Simulation summary

Formula; System; Functional; Remark; log10 k (k in s⁻¹) at 200 °C; log10 k (k in s⁻¹) at 300 °C; log10 k (k in s⁻¹) at 400 °C
out-diffusion of C toward the Al-terminated γ-TiAl(110) surface; indices of the four-atom cell, 1.5 C atoms/nm², from its most stable site up to 2.15 Å deep to that on the surface; RPBE + harmonic transition-state theory on rescaled rev-vdW-DF2 geometries and vibrations; not checked against measurements; -10.3; -6.2; -3.3
N penetration into W(110); 10.5 at./nm² of adsorbed N (6 per simulation cell), surface-to-subsurface migration of the weakest-bound atom between its most stable sites, final depth up to 2.15 Å, others as surface spectators; rev-vdW-DF2 + harmonic transition-state theory; "not checked against measurements; the saddle leads to a state with another adatom moved"; -5.4; -2.2; 0.0